Relaxed structures from a DFT study of an O vacancy near the interface of HfO2/SiO2 on Si0.75Ge0.25(001) strained to Si

They can include metastable forms and reference structures, such as a clean host or a free molecule. Learned potentials proposed many of the starting structures, and made any amorphous part.

A reaction's end (FGe22H5Hf33O129Si100), relaxed in r2SCAN:
290
Lattice="10.8885 0 0 0 10.8885 0 1.0626 -0.3853 38.1647" pbc="T T T"
O 2.84 2.741 0.082
O 8.308 8.112 0.134
Si 4.044 3.84 0.231
Si 9.472 9.249 0.211
Si 1.589 1.727 0.328
Si 1.993 7.035 0.297
Si 4.066 9.366 0.291
Si 7.2 6.959 0.407
Si 7.497 1.779 0.491
Si 9.137 3.546 0.494
Ge 2.817 0.032 1.547
Si 0.238 8.111 1.507
Si 8.505 0.026 1.642
Si 5.67 2.746 1.615
Si 3.06 5.48 1.644
Ge 5.582 8.153 1.639
Ge 8.294 5.364 1.74
Ge 0.06 2.724 1.771
Si 4.287 1.346 2.944
Ge 1.551 4.18 3.004
Si 9.802 6.76 2.968
Si 1.513 9.493 2.978
Ge 7.014 9.585 2.978
Si 6.909 4.061 3.142
Si 4.327 6.776 3.117
Si 9.759 1.263 3.183
Si 5.604 0.009 4.38
Ge 2.924 2.704 4.366
Si 8.337 2.681 4.436
Si 0.193 5.474 4.44
Ge 8.394 8.127 4.355
Si 2.903 8.168 4.377
Si 5.64 5.439 4.522
Si 0.248 10.809 4.48
Si 1.582 1.332 5.813
Si 6.966 1.332 5.762
Si 4.249 4.07 5.795
Si 9.727 4.062 5.787
Si 1.557 6.819 5.762
Si 7.034 6.795 5.83
Si 4.278 9.514 5.776
Si 9.73 9.482 5.786
Ge 8.343 -0.035 7.147
Si 2.959 0.004 7.177
Si 0.2 2.696 7.167
Ge 5.6 2.678 7.155
Ge 2.893 5.445 7.17
Si 8.4 5.435 7.18
Ge 11.056 8.105 7.182
Si 5.648 8.157 7.172
Si 9.727 1.33 8.533
Ge 6.993 4.077 8.549
Ge 1.558 9.526 8.549
Si 4.287 1.329 8.603
Si 1.533 4.066 8.56
Si 4.307 6.781 8.551
Si 9.713 6.752 8.617
Si 6.997 9.494 8.575
Si 11.027 -0.038 9.918
Si 2.933 2.749 9.913
Si 5.62 5.423 9.946
Si 5.683 -0.017 9.956
Ge 8.349 2.654 9.961
Si 11.079 5.391 9.973
Ge 2.947 8.131 9.961
Si 8.352 8.143 9.956
Si 1.532 1.358 11.15
Si 9.689 4.046 11.32
Si 1.549 6.758 11.336
Si 6.97 6.782 11.289
Si 4.34 9.526 11.299
Si 7.01 1.292 11.42
Si 4.302 4.064 11.362
Si 9.691 9.505 11.364
Ge 2.927 0.073 12.534
Ge 11.033 2.576 12.604
Ge 8.317 5.426 12.702
Si 2.953 5.466 12.706
Ge 5.655 8.145 12.732
Si 11.095 8.146 12.689
Si 8.356 -0.067 12.839
Si 5.65 2.672 12.766
Ge 1.557 3.997 13.913
Si 1.617 9.568 13.912
Si 4.276 1.286 14.097
Si 9.738 6.809 14.066
Si 9.818 1.2 14.186
Si 6.976 4.029 14.164
Si 4.215 6.853 14.159
Ge 7.013 9.464 14.323
Si 10.919 5.183 15.226
Si 2.643 2.446 15.289
Si 8.73 2.929 15.334
Si 3.267 8.72 15.331
Si 5.809 5.701 15.412
Si 5.057 10.36 15.393
Si 0.593 0.04 15.539
Si 8.214 7.785 15.584
O 9.806 4.086 15.81
O 7.051 6.673 15.808
O 1.619 1.305 15.867
H 0.797 5.805 16.324
O 3.085 3.306 16.598
O 8.185 2.214 16.735
H 5.3 -0.11 16.804
O 2.467 8.665 16.801
H 8.398 0.655 16.885
O 5.08 5.451 16.853
F 8.589 10.616 16.987
O 8.795 7.99 17.097
Si 1.241 9.54 17.487
O 6.482 3.646 18.032
Si 2.611 3.442 18.139
Si 7.864 2.838 18.217
O 1.085 4.029 18.234
O 10.159 6.027 18.201
O 11.091 8.512 18.199
Si 5.307 4.737 18.271
Si 9.767 7.595 18.324
O 9.232 3.606 18.645
O 1.915 10.405 18.697
O 2.717 1.999 18.824
O 3.827 4.309 18.8
Si 10.547 4.582 18.828
O 7.46 1.634 19.188
O 5.95 5.657 19.441
Si 2.045 0.812 19.663
O 9.014 7.816 19.774
O 11.432 1.332 20.037
O 6.646 10.151 20.134
Si 7.528 0.609 20.427
O 10.76 4.77 20.407
O 9.119 0.292 20.6
O 2.882 0.548 21.018
Si 6.388 5.241 20.951
Si 10.382 1.07 21.213
O 7.831 4.57 21.203
Si 9.188 8.037 21.374
Hf 5.991 8.852 21.452
O 5.285 4.201 21.57
O 6.385 6.705 21.668
O 7.078 1.255 21.827
O 3.243 5.784 21.81
O 10.362 8.986 21.754
Hf 9.709 4.499 21.989
O 4.151 8.256 22.038
O 10.018 2.45 22.061
O 9.302 6.618 22.217
O 7.846 8.623 22.198
O 2.863 3.156 22.295
Si 3.887 4.39 22.329
O 1.55 7.728 22.301
O 11.044 0.314 22.488
Si 3.012 7.211 22.521
O 5.381 10.31 22.731
Hf 3.143 1.05 22.92
O 11.29 4.841 23.302
Hf 0.692 9.26 23.283
O 2.584 9.979 23.448
Hf 7.574 6.672 23.489
Hf 6.573 0.872 23.704
O 4.892 1.974 23.741
O 1.595 1.838 23.878
O 3.837 4.621 23.988
O 6.47 5.035 23.965
Hf 10.434 1.564 24.112
O 8.857 4.893 24.097
O 8.409 2.005 24.174
O 3.343 7.227 24.197
O 5.876 7.637 24.207
Hf 1.847 3.85 24.322
Hf 4.435 9.215 24.284
O 11.462 7.847 24.814
Hf 10.428 6.053 24.891
O 8.731 7.476 24.944
O 10.636 10.624 24.886
O 6.222 10.161 25.047
Hf 5.035 5.938 25.133
O 3.717 0.347 25.221
Hf 7.5 3.63 25.166
O 11.001 3.092 25.409
O 1.378 5.497 25.621
O 6.575 1.689 25.705
Hf 4.535 2.209 25.877
O 2.714 3.031 26.048
O 5.583 4.027 26.073
Hf 2.155 7.332 26.164
O 3.714 8.785 26.187
O 6.701 6.279 26.474
O 3.757 6.035 26.659
O 8.603 9.783 26.68
O 9.785 6.005 26.763
Hf 6.816 -0.237 26.915
Hf 8.295 7.597 26.94
Hf 10.522 10.435 26.942
O 1.457 0.789 27.002
O 1.277 9.131 27.025
O 7.993 3.767 27.059
Hf 3.019 10.484 27.065
O 9.925 1.467 27.185
Hf 0.936 2.728 27.307
O 4.691 0.897 27.51
O 6.496 8.821 27.712
Hf 6.506 4.924 28.043
O 1.942 6.912 28.225
O 9.967 7.949 28.18
O 7.267 1.14 28.345
O 10.387 3.923 28.355
Hf 8.875 2.504 28.532
O 2.24 3.795 28.471
O 4.903 3.67 28.596
Hf 3.373 5.478 28.644
O 8.017 6.179 28.703
Hf 9.949 5.861 28.908
O 5.219 6.392 28.998
O 2.765 9.727 29.027
O 10.617 10.342 29.024
Hf 0.827 8.517 29.134
Hf 5.596 1.888 29.355
O 0.918 1.874 29.5
Hf 5.762 8.33 29.543
O 7.294 3.475 29.556
O 5.41 10.485 29.81
O 3.727 1.511 30.047
O 11.065 6.938 30.269
O 9.272 1.884 30.426
Hf 2.353 2.971 30.351
O 2.903 5.113 30.531
O 7.376 8.196 30.523
Hf 10.895 0.493 30.738
Hf 3.61 10.365 30.676
O 9.53 4.667 30.891
O 4.402 8.471 31.044
O 0.903 9.362 31.043
O 5.845 2.507 31.391
Hf 7.922 3.243 31.549
O 1.941 0.855 31.751
O 1.049 3.689 31.803
Si 10.569 4.502 32.11
Si 7.702 8.401 32.092
O 3.495 3.379 32.223
O 7.066 4.928 32.224
Hf 11.155 7.868 32.299
O 9.874 0.093 32.427
O 2.384 7.212 32.413
O 9.163 7.84 32.36
O 7.454 9.951 32.456
Hf 2.506 5.182 32.609
Si 4.825 2.599 32.666
O 7.797 1.703 32.78
O 11.225 5.812 32.777
O 6.492 7.589 32.911
O 3.203 9.834 32.852
O 4.254 1.112 33.029
Si 8.399 0.243 33.07
Si 2.74 0.472 33.14
O 4.715 5.94 33.088
Hf 4.044 7.948 33.117
O 9.749 3.579 33.207
Si 6.364 5.935 33.24
O 5.43 3.312 34.004
O 11.185 8.713 34.094
O 1.913 0.773 34.456
O 2.431 5.176 34.57
O 8.254 0.051 34.692
O 7.172 5.829 34.655
Si 9.968 3.421 34.87
O 3.406 7.589 34.972
O 11.496 2.874 35.208
O 8.778 2.49 35.408
O 9.626 4.899 35.413
O 9.247 7.453 35.398
O 3.477 2.529 35.48
Si 5.104 2.782 35.529
Si 10.746 8.12 35.523
Si 1.944 1.95 35.583
Si 8.476 6.044 35.613
Si 2.429 6.424 35.596
Si 7.795 1.222 35.706
O 6.183 1.548 35.656
O 11.81 6.954 35.874
O 5.437 3.766 36.789
O 10.806 9.185 36.779
O 1.847 1.253 37.042
O 2.834 5.841 37.063
O 7.861 5.958 37.114
O 8.116 0.75 37.208
H 10.697 3.597 37.34
H 5.785 9.554 37.251
O 4.014 7.883 37.977

A reaction's end (FGe22H5Hf33O129Si100), relaxed in r2SCAN:
290
Lattice="10.8885 0 0 0 10.8885 0 1.0626 -0.3853 38.1647" pbc="T T T"
O 2.812 2.795 0.076
O 8.275 8.169 0.117
Si 4.023 3.886 0.222
Si 9.45 9.295 0.194
Si 1.568 1.774 0.326
Si 1.967 7.079 0.293
Si 4.028 9.418 0.266
Si 7.177 7.007 0.392
Si 7.474 1.828 0.484
Si 9.107 3.603 0.474
Ge 2.792 0.083 1.536
Si 0.208 8.159 1.494
Si 8.484 0.077 1.627
Si 5.644 2.797 1.604
Si 3.041 5.532 1.635
Ge 5.551 8.209 1.608
Ge 10.921 2.788 1.747
Ge 8.268 5.418 1.728
Si 4.253 1.404 2.931
Ge 1.516 4.243 2.985
Si 9.768 6.82 2.956
Si 1.478 9.551 2.961
Ge 6.978 9.644 2.952
Si 6.876 4.122 3.125
Si 4.299 6.842 3.097
Si 9.728 1.332 3.157
Ge 2.884 2.765 4.345
Ge 8.355 8.191 4.335
Si 0.211 -0.007 4.449
Si 5.57 0.069 4.361
Si 8.305 2.745 4.414
Si 0.16 5.537 4.424
Si 2.87 8.23 4.357
Si 5.607 5.506 4.5
Si 6.93 1.401 5.736
Si 1.522 6.886 5.741
Si 1.532 1.401 5.789
Si 4.208 4.14 5.764
Si 9.686 4.13 5.767
Si 6.991 6.866 5.811
Si 4.237 9.581 5.756
Si 9.687 9.568 5.75
Ge 8.294 0.034 7.127
Si 2.908 0.075 7.146
Ge 5.563 2.755 7.118
Si 11.04 2.764 7.149
Ge 2.854 5.508 7.147
Ge 11.023 8.203 7.133
Si 8.359 5.509 7.154
Si 5.602 8.225 7.156
Si 4.232 1.413 8.548
Si 9.67 1.404 8.513
Si 1.485 4.137 8.537
Ge 6.939 4.159 8.521
Si 4.26 6.846 8.533
Si 9.669 6.87 8.549
Ge 1.519 9.599 8.532
Si 6.939 9.573 8.559
Si 10.974 0.033 9.889
Si 5.59 0.063 9.912
Ge 8.279 2.73 9.933
Si 2.902 2.822 9.883
Si 5.574 5.502 9.937
Si 11.04 5.535 9.888
Ge 2.907 8.196 9.948
Si 8.302 8.217 9.925
Si 1.508 1.414 11.101
Si 9.622 4.224 11.18
Si 1.504 6.837 11.329
Si 6.923 6.869 11.282
Si 4.298 9.584 11.295
Si 9.632 9.577 11.333
Si 6.88 1.381 11.37
Si 4.246 4.151 11.354
Ge 11.035 2.826 12.373
Ge 2.833 0.07 12.528
Si 8.229 0.015 12.728
Ge 8.253 5.489 12.678
Si 2.932 5.573 12.719
Si 11.025 8.204 12.678
Si 5.554 2.756 12.785
Ge 5.65 8.241 12.762
Si 9.653 1.532 13.745
Ge 1.52 4.085 13.875
Si 1.501 9.609 13.971
Si 4.16 1.312 14.064
Si 9.677 6.849 14.05
Si 6.898 4.137 14.178
Si 4.198 6.964 14.204
Ge 7.02 9.563 14.385
Si 11.071 0.307 15.05
Si 2.456 2.409 15.217
Si 10.866 5.223 15.202
Si 8.663 2.993 15.265
Si 3.212 8.804 15.405
Si 5.006 10.453 15.402
Si 5.801 5.804 15.492
O 1.269 1.383 15.698
Si 8.26 7.829 15.662
O 9.762 4.12 15.774
O 7.026 6.796 15.965
H 10.079 10.58 15.961
H 0.756 5.827 16.306
O 8.235 2.134 16.598
O 2.998 3.129 16.567
H 5.221 0.023 16.806
O 5.087 5.365 16.897
O 2.608 8.582 16.956
O 9.041 8.007 17.119
F 0.768 10.393 17.424
O 6.547 3.507 17.964
Si 1.577 9.186 18.047
Si 7.912 2.642 18.106
Si 2.621 3.169 18.133
O 10.114 5.81 18.169
O 1.118 3.809 18.299
Si 5.339 4.54 18.261
Si 9.89 7.401 18.378
O 11.358 8.1 18.482
O 9.278 3.371 18.637
O 2.729 1.661 18.712
O 3.886 3.993 18.77
Si 10.557 4.381 18.822
O 7.477 1.447 19.088
O 2.333 9.93 19.269
O 5.945 5.449 19.46
Si 2.252 0.589 19.819
O 9.077 7.661 19.785
O 0.713 1.038 20.116
O 6.718 10.033 20.142
Si 7.579 0.516 20.398
O 10.756 4.656 20.392
O 9.18 0.233 20.566
Si 6.411 5.121 20.977
O 3.141 0.626 21.149
Si 10.456 0.945 21.227
O 7.863 4.478 21.258
Si 9.262 7.93 21.379
Hf 6.052 8.765 21.473
O 5.319 4.097 21.642
O 6.415 6.611 21.651
O 10.43 8.899 21.73
O 7.131 1.176 21.798
O 3.315 5.726 21.841
O 10.112 2.356 22.037
Hf 9.753 4.396 22.003
O 4.197 8.209 22.063
O 9.378 6.525 22.241
O 7.915 8.511 22.195
O 1.601 7.656 22.321
O 2.874 3.128 22.405
Si 3.931 4.335 22.4
Si 3.067 7.154 22.544
O 11.036 0.21 22.551
O 5.477 10.232 22.751
Hf 3.204 1.026 23.064
O 11.322 4.774 23.319
Hf 0.736 9.186 23.297
Hf 7.627 6.594 23.477
O 2.621 9.921 23.476
Hf 6.63 0.829 23.698
O 4.972 1.956 23.78
O 1.595 1.783 23.924
O 6.506 4.983 23.993
Hf 10.462 1.497 24.142
O 3.878 4.587 24.051
O 8.894 4.827 24.116
O 8.442 1.968 24.153
O 3.393 7.181 24.219
O 5.931 7.588 24.195
Hf 4.492 9.157 24.282
Hf 1.875 3.802 24.358
O 11.494 7.792 24.83
Hf 10.461 5.997 24.901
O 8.759 7.412 24.944
O 10.661 10.565 24.924
O 6.246 10.134 25.069
O 3.748 0.34 25.219
Hf 7.541 3.582 25.184
Hf 5.085 5.91 25.16
O 11.022 3.052 25.442
O 1.414 5.456 25.641
O 6.637 1.646 25.728
Hf 4.597 2.189 25.925
O 2.757 2.973 26.074
O 5.633 3.997 26.106
Hf 2.193 7.293 26.178
O 3.751 8.756 26.186
O 6.729 6.255 26.5
O 3.796 6.004 26.679
O 8.626 9.734 26.692
O 9.816 5.966 26.774
Hf 6.847 -0.269 26.932
Hf 8.329 7.559 26.944
O 1.479 0.744 27.019
O 1.315 9.091 27.034
Hf 10.544 10.383 26.968
O 8.031 3.736 27.078
Hf 3.048 10.449 27.064
O 9.944 1.419 27.204
Hf 0.963 2.683 27.329
O 4.729 0.849 27.523
O 6.511 8.792 27.726
Hf 6.54 4.888 28.062
O 1.977 6.877 28.238
O 10.011 7.924 28.175
O 7.295 1.103 28.373
O 10.418 3.887 28.372
Hf 8.903 2.469 28.547
O 2.267 3.762 28.485
O 4.932 3.626 28.601
Hf 3.405 5.441 28.657
O 8.054 6.151 28.713
Hf 9.984 5.829 28.914
O 5.251 6.353 29.021
O 2.801 9.697 29.024
O 10.644 10.305 29.05
Hf 0.866 8.486 29.144
Hf 5.624 1.847 29.381
O 0.942 1.84 29.51
O 7.32 3.444 29.57
Hf 5.778 8.302 29.552
O 5.431 10.465 29.84
O 3.746 1.485 30.057
O 11.092 6.916 30.277
O 9.302 1.863 30.444
Hf 2.371 2.944 30.366
O 2.924 5.087 30.543
O 7.396 8.183 30.524
Hf 3.621 10.341 30.684
Hf 10.917 0.467 30.755
O 9.55 4.654 30.889
O 4.409 8.445 31.048
O 0.95 9.34 31.053
O 5.861 2.491 31.404
Hf 7.945 3.226 31.559
O 1.963 0.84 31.762
O 1.061 3.67 31.811
Si 10.584 4.489 32.11
Si 7.72 8.381 32.095
O 3.505 3.357 32.235
O 7.078 4.912 32.22
Hf 11.174 7.851 32.302
O 9.89 0.068 32.441
O 2.398 7.194 32.42
O 9.18 7.818 32.359
O 7.471 9.928 32.47
Hf 2.521 5.166 32.618
Si 4.84 2.586 32.677
O 7.813 1.682 32.783
O 11.241 5.795 32.783
O 6.502 7.57 32.904
O 3.227 9.822 32.863
Si 8.414 0.223 33.081
O 4.275 1.101 33.052
O 4.724 5.923 33.091
Hf 4.06 7.933 33.12
Si 2.762 0.46 33.153
O 9.748 3.574 33.202
Si 6.374 5.917 33.236
O 5.441 3.318 34.005
O 11.196 8.716 34.086
O 1.924 0.767 34.461
O 2.436 5.175 34.58
O 7.179 5.82 34.65
O 8.255 0.049 34.704
Si 9.966 3.424 34.866
O 3.415 7.586 34.974
O 11.494 2.875 35.196
O 8.771 2.497 35.401
O 9.63 4.905 35.404
O 9.251 7.46 35.385
O 3.475 2.537 35.473
Si 5.102 2.794 35.529
Si 10.748 8.132 35.514
Si 1.943 1.956 35.576
Si 8.481 6.051 35.605
Si 2.429 6.43 35.597
Si 7.789 1.23 35.704
O 6.177 1.557 35.658
O 11.811 6.967 35.872
O 5.43 3.791 36.779
O 10.8 9.209 36.761
O 1.836 1.272 37.039
O 2.826 5.859 37.07
O 7.861 5.98 37.103
O 8.103 0.773 37.211
H 5.735 9.607 37.22
H 10.664 3.652 37.319
O 3.971 7.937 37.962

A reaction's end (FGe22H5Hf33O129Si100), relaxed in r2SCAN:
290
Lattice="10.8885 0 0 0 10.8885 0 1.0626 -0.3853 38.1647" pbc="T T T"
O 2.849 2.738 0.076
O 8.319 8.108 0.131
Si 4.051 3.839 0.231
Si 9.479 9.248 0.213
Si 1.597 1.726 0.327
Si 2.001 7.034 0.298
Si 4.077 9.362 0.289
Si 7.209 6.957 0.409
Si 7.504 1.778 0.491
Si 9.146 3.544 0.494
Ge 2.828 0.03 1.544
Si 0.248 8.111 1.506
Si 8.513 0.024 1.642
Si 5.679 2.746 1.614
Si 3.069 5.478 1.644
Ge 5.592 8.152 1.641
Ge 8.305 5.362 1.739
Ge 0.071 2.723 1.771
Si 4.298 1.344 2.943
Ge 1.562 4.177 3.004
Si 9.813 6.758 2.967
Si 1.525 9.492 2.977
Ge 7.025 9.582 2.979
Si 6.92 4.06 3.141
Si 4.339 6.773 3.117
Si 9.771 1.26 3.182
Si 5.616 0.008 4.379
Ge 2.936 2.701 4.365
Si 8.349 2.679 4.434
Si 0.205 5.472 4.44
Ge 8.407 8.125 4.355
Si 2.916 8.166 4.376
Si 5.653 5.437 4.522
Si 0.261 10.806 4.479
Si 1.595 1.329 5.813
Si 6.979 1.33 5.761
Si 4.263 4.068 5.795
Si 9.74 4.059 5.786
Si 1.571 6.816 5.761
Si 7.047 6.793 5.83
Si 4.292 9.511 5.775
Si 9.746 9.479 5.786
Ge 8.359 -0.036 7.144
Si 2.974 0 7.177
Si 0.214 2.693 7.167
Ge 5.614 2.676 7.155
Ge 2.907 5.443 7.169
Si 8.415 5.432 7.179
Ge 11.072 8.101 7.182
Si 5.663 8.156 7.172
Si 9.743 1.327 8.534
Ge 7.007 4.074 8.547
Ge 1.575 9.521 8.548
Si 4.302 1.327 8.602
Si 1.549 4.062 8.558
Si 9.731 6.746 8.617
Si 4.322 6.779 8.55
Si 7.015 9.493 8.571
Si 11.045 -0.042 9.917
Si 2.948 2.747 9.912
Si 5.635 5.421 9.945
Si 5.702 -0.017 9.952
Ge 8.364 2.653 9.96
Si 11.097 5.384 9.975
Ge 2.963 8.127 9.963
Si 8.371 8.141 9.951
Si 1.549 1.354 11.15
Si 9.708 4.038 11.323
Si 1.568 6.751 11.339
Si 6.991 6.78 11.282
Si 4.362 9.525 11.295
Si 7.024 1.294 11.419
Si 4.316 4.062 11.361
Si 9.711 9.499 11.362
Ge 2.952 0.072 12.529
Ge 11.044 2.559 12.61
Ge 8.335 5.425 12.695
Si 2.972 5.461 12.713
Ge 5.675 8.139 12.726
Si 11.114 8.138 12.69
Si 8.378 -0.067 12.828
Si 5.666 2.679 12.768
Ge 1.568 3.989 13.91
Si 1.651 9.556 13.901
Si 4.292 1.291 14.097
Si 9.754 6.799 14.068
Si 9.828 1.181 14.198
Si 7.005 4.032 14.159
Si 4.245 6.849 14.163
Ge 7.033 9.469 14.307
Si 10.925 5.163 15.229
Si 2.643 2.431 15.288
Si 8.732 2.903 15.346
Si 3.303 8.722 15.329
Si 5.843 5.702 15.419
Si 5.084 10.366 15.383
Si 0.617 0.005 15.528
Si 8.233 7.793 15.575
O 9.821 4.061 15.812
O 7.076 6.683 15.847
O 1.625 1.283 15.863
H 0.804 5.792 16.324
O 3.068 3.294 16.601
O 8.129 2.213 16.699
H 5.331 -0.113 16.797
O 5.087 5.442 16.845
O 2.526 8.681 16.808
O 8.829 8.087 17.077
Si 1.257 9.512 17.477
F 9.665 -0.043 18.04
Si 2.582 3.441 18.135
O 6.447 3.621 18.05
Si 7.83 2.79 18.174
O 1.051 4.02 18.222
O 10.068 5.994 18.156
O 11.17 8.404 18.174
Si 5.287 4.724 18.266
Si 9.782 7.587 18.293
O 9.198 3.555 18.645
O 1.881 10.396 18.709
O 2.692 2 18.832
O 3.796 4.317 18.791
Si 10.493 4.558 18.793
H 9.546 0.058 18.975
O 7.399 1.62 19.188
O 5.929 5.652 19.436
Si 2.031 0.805 19.665
O 9.036 7.833 19.749
O 11.426 1.334 20.07
O 6.632 10.146 20.144
Si 7.486 0.619 20.43
O 10.72 4.779 20.371
O 9.116 0.326 20.535
Si 6.369 5.244 20.943
O 2.869 0.547 21.026
Si 10.367 1.099 21.235
O 7.814 4.587 21.219
Si 9.19 8.041 21.353
Hf 5.974 8.848 21.463
O 5.271 4.202 21.571
O 6.363 6.711 21.661
O 10.358 9 21.733
O 3.229 5.788 21.812
O 7.106 1.239 21.853
Hf 9.702 4.518 21.972
O 4.129 8.265 22.044
O 9.989 2.467 22.071
O 9.302 6.629 22.207
O 7.843 8.622 22.178
O 2.853 3.158 22.303
Si 3.876 4.395 22.331
O 1.528 7.726 22.311
O 10.975 0.315 22.51
Si 2.993 7.213 22.524
O 5.365 10.317 22.737
Hf 3.134 1.054 22.925
O 11.28 4.845 23.296
Hf 0.671 9.262 23.287
Hf 7.567 6.673 23.475
O 2.557 9.986 23.45
Hf 6.562 0.868 23.728
O 4.888 1.98 23.747
O 1.571 1.837 23.867
O 3.824 4.628 23.99
O 6.458 5.043 23.962
Hf 10.412 1.567 24.14
O 8.845 4.9 24.093
O 8.393 2.008 24.188
O 3.33 7.233 24.2
O 5.866 7.645 24.193
Hf 1.834 3.851 24.319
Hf 4.416 9.218 24.283
O 11.446 7.852 24.817
Hf 10.417 6.055 24.889
O 8.716 7.478 24.937
O 10.626 10.624 24.9
Hf 5.026 5.946 25.13
O 6.207 10.159 25.057
O 3.705 0.352 25.217
Hf 7.487 3.64 25.163
O 10.992 3.103 25.415
O 1.369 5.501 25.616
O 6.563 1.689 25.716
Hf 4.525 2.214 25.884
O 2.701 3.03 26.044
O 5.572 4.032 26.068
Hf 2.143 7.334 26.165
O 3.703 8.788 26.187
O 6.691 6.282 26.471
O 3.748 6.04 26.658
O 8.587 9.786 26.683
O 9.775 6.01 26.761
Hf 6.797 -0.238 26.928
Hf 8.284 7.601 26.936
O 1.446 0.791 27.005
O 1.267 9.133 27.028
Hf 10.507 10.433 26.951
O 7.983 3.77 27.056
Hf 3.006 10.486 27.066
O 9.915 1.47 27.181
Hf 0.929 2.73 27.312
O 4.681 0.894 27.511
O 6.486 8.816 27.714
Hf 6.498 4.926 28.041
O 1.932 6.914 28.226
O 9.959 7.956 28.176
O 7.26 1.141 28.35
O 10.379 3.927 28.354
Hf 8.866 2.508 28.532
O 2.236 3.796 28.47
O 4.898 3.667 28.589
Hf 3.364 5.482 28.643
O 8.008 6.183 28.7
Hf 9.94 5.866 28.907
O 5.211 6.39 28.999
O 2.756 9.73 29.027
O 10.607 10.345 29.031
Hf 0.819 8.52 29.137
Hf 5.59 1.891 29.358
O 0.913 1.877 29.5
Hf 5.758 8.326 29.547
O 7.288 3.48 29.555
O 5.405 10.482 29.807
O 3.723 1.511 30.049
O 11.056 6.942 30.268
O 9.268 1.889 30.424
Hf 2.349 2.973 30.353
O 2.9 5.113 30.53
O 7.372 8.195 30.526
Hf 10.89 0.498 30.742
Hf 3.605 10.365 30.675
O 9.526 4.672 30.89
O 4.395 8.47 31.043
O 0.898 9.365 31.045
O 5.84 2.512 31.39
Hf 7.918 3.247 31.55
O 1.938 0.858 31.751
O 1.044 3.691 31.801
Si 10.564 4.504 32.109
Si 7.698 8.403 32.095
O 3.491 3.38 32.224
O 7.062 4.932 32.224
Hf 11.151 7.871 32.303
O 9.868 0.098 32.428
O 2.381 7.213 32.413
O 9.159 7.844 32.362
O 7.449 9.954 32.453
Hf 2.502 5.184 32.611
Si 4.821 2.601 32.668
O 7.791 1.706 32.778
O 11.222 5.814 32.776
O 6.488 7.592 32.915
O 3.2 9.835 32.85
O 4.252 1.113 33.026
Si 8.394 0.246 33.07
Si 2.738 0.474 33.14
O 4.712 5.942 33.089
Hf 4.04 7.949 33.12
O 9.745 3.581 33.205
Si 6.362 5.937 33.243
O 5.429 3.314 34.003
O 11.184 8.714 34.096
O 1.913 0.774 34.457
O 2.429 5.178 34.569
O 8.249 0.053 34.691
O 7.171 5.831 34.656
Si 9.967 3.422 34.869
O 3.402 7.591 34.973
O 11.495 2.874 35.204
O 8.776 2.491 35.406
O 9.626 4.9 35.41
O 9.246 7.455 35.397
O 3.476 2.531 35.476
Si 5.104 2.784 35.531
Si 10.745 8.121 35.525
Si 1.944 1.952 35.583
Si 8.476 6.045 35.614
Si 2.427 6.424 35.599
Si 7.794 1.223 35.708
O 6.182 1.549 35.656
O 11.807 6.953 35.873
O 5.44 3.77 36.788
O 10.81 9.187 36.779
O 1.851 1.254 37.041
O 2.835 5.841 37.063
O 7.864 5.958 37.115
O 8.119 0.751 37.208
H 5.796 9.548 37.249
H 10.703 3.594 37.338
O 4.027 7.878 37.974
